Computed values

At the PBE+D3(BJ) level, Hf3V2Se10 (#164) (under biaxial strain of -3% in the (0001) plane) shows a unit-cell edge length a of 3.487 Å, a length of lattice vector c of 30.09 Å, a mass density of 7.478 g/cc, an average nearest-neighbor distance of 2.580 Å, a min. V–1NN distance of 2.509 Å and a longest V–X distance (X = first-shell neighbor) of 2.509 Å.
At the PET-MAD-S 1.6+D3(BJ) (machine-learned potential) level, TiSi4C5 (#160) (under biaxial strain of -2% in the (0001) plane) shows an elastic strain energy of 14.65 meV atom⁻¹ and a mean in-plane stress σ∥ (positive = tensile) of -11.21 GPa.